gas-phase dissociative electron attachment e⁻ + AsMe2(iPr) → AsMe(iPr)⁻ + CH3 | PBE0-D3(BJ)//ωB97X-D3(BJ) (remark: not checked against measurements) | reaction threshold energy from thermochemistry at 0 K: 2.00 eV
gas-phase dissociative electron attachment e⁻ + AlMe2(SiH3) → AlMe(SiH3) + CH3⁻ | CCSD(T)//ωB97X-D3(BJ) (remark: not checked against measurements) | reaction threshold energy from thermochemistry at 0 K: 3.40 eV
dissociative electron ionisation of an isolated Sb(SiH3)3 molecule into Sb(SiH3)2⁺, neutral SiH3 and 2 outgoing electrons | ωB97M-V//ωB97X-D3(BJ) (remark: not checked against measurements) | reaction threshold energy from thermochemistry at 0 K: 10.52 eV
the gas-phase dissociative ionization e⁻ + SiF2I2 → SiFI2⁺ + F + 2 e⁻ | B2GP-PLYP-D3(BJ)//ωB97X-D3(BJ) (remark: not checked against measurements) | reaction threshold energy from thermochemistry at 0 K: 13.87 eV
gas-phase dissociative electron attachment e⁻ + RhCp(chd) → RhCp⁻ + chd, chd: 1,3-cyclohexadiene | ωB97M-V//ωB97X-D3(BJ) (remark: not checked against measurements) | reaction threshold energy from thermochemistry at 0 K: 2.61 eV
the gas-phase dissociative electron attachment e⁻ + ZrCl3(dmp) → ZrCl3 + dmp⁻, dmp: 3-dimethylaminopropyl | r2SCAN-D4//ωB97X-D3(BJ) (remark: not checked against measurements) | reaction threshold energy from thermochemistry at 0 K: 3.64 eV
gas-phase ion-pair dissociation e⁻ + MoOF4 → MoF4⁺ + O⁻ + e⁻ | ωB97M-V//ωB97X-D3(BJ) (remark: not checked against measurements; unsure, as CCSD(T) disagrees) | reaction threshold energy from thermochemistry at 0 K: 13.66 eV
polar dissociation of an isolated Pd(CO)2 molecule to Pd(CO)⁻ and CO⁺ by electron impact | ωB97M-V//ωB97X-D3(BJ) (remark: not checked against measurements; unsure, as CCSD(T) disagrees) | reaction threshold energy from thermochemistry at 0 K: 15.21 eV